Calculated properties

LaLuCu2O2Se2 (space group P4mm, #99), -0.8% uniaxial strain along [100]
functional: PET-MAD-S 1.6 (machine-learned potential)
ΔE vs. the undeformed cell: 0.415 meV atom⁻¹
uniaxial stress (tension positive): -1.019 GPa

HgZnSe2 (space group I-42d)
functional: HSE06 hybrid DFT
calculated VBM–CBM gap: 0.96 eV

Ag2GeTe3 (space group Cmc21)
functional: PET-OMat-S (machine-learned potential)
formation energy: -0.09 eV/atom

tetragonal Pt2Si, -1.2% biaxial strain in the (100) plane
functional: HSE06 hybrid DFT
near-Fermi-level density of states (DOS, window half-width ≈ 0.2 eV): 0.213 states/eV per atom
mean Fermi speed: 12.06 10⁵ m/s
ΔE vs. the undeformed cell: 4.386 meV atom⁻¹
average in-plane stress (tensile positive): -3.805 GPa

Na2BaS2 (space group I4/mmm)
functional: PET-OMat-S (machine-learned potential)
minimum optical phonon frequency ω_min at the Γ point (imaginary modes negative): 26.15 1/cm

Ta5Mo2 (space group R-3m, #166)
functional: EAM (force field)
minimum optical phonon frequency ω_min at the Γ point (imaginary modes negative): 97.93 1/cm

MnAuGa (space group P63/mmc, #194)
functional: r2SCAN meta-GGA
V/N: 16.4 Å3/atom

NbRh (space group P4/mmm), +1.6% biaxial strain in the (100) plane
functional: BEEF-vdW
minimum optical phonon frequency ω_min at the Γ point (imaginary modes negative): 141.5 1/cm

GaAlNP (space group P3m1, #156)
functional: DFT-LDA
minimum optical phonon frequency ω_min at the Γ point (imaginary modes negative): 67.87 1/cm

MgAg5 (space group F-43m, #216)
functional: r2SCAN meta-GGA
V/N: 18.9 Å3/atom

TaNbP2 (space group Pmm2, #25)
functional: HSE06 hybrid DFT
formation energy: -1.15 eV/atom

In2ScAlAs4 (space group R3m, #160)
functional: DFT (PBEsol)
formation energy: -0.38 eV/atom

Zr2CB (space group Pmma, #51)
functional: DFT (PBEsol)
near-Fermi-level density of states (DOS, window half-width ≈ 0.2 eV): 0.394 states/eV per atom
modulus of rigidity (Hill average): 118.6 GPa
VRH Young's modulus: 296.6 GPa
Hill-averaged Poisson ratio: 0.251
polycrystalline longitudinal elastic wave velocity v_l: 7.510 km/s
shear sound speed (polycrystalline): 4.333 km/s

ZnBr3 (space group C2, #5), on the lattice of CdBr3
functional: HSE06 hybrid DFT
remark: doubtful: it relaxed to a cell whose proportions differ from the given one's by over 8%
calculated direct gap E_g,dir: 3.640 eV

AgMnInS3 (space group P1, #1), +1% biaxial strain in the (001) plane
functional: HSE06 hybrid DFT
largest atomic spin magnetic moment: 4.447 μ_B
ΔE vs. the undeformed cell: 1.255 meV atom⁻¹
average in-plane stress (tensile positive): 0.840 GPa

EuIr3B2 (space group P6/mmm, #191)
functional: PET-OMat-S (machine-learned potential)
remark: without LO-TO splitting
top zone-centre optical mode: 614 1/cm